Simulation summary

- Sb4S3Te3 (Cm): HSE06@PBE calculated bandgap 0.55 eV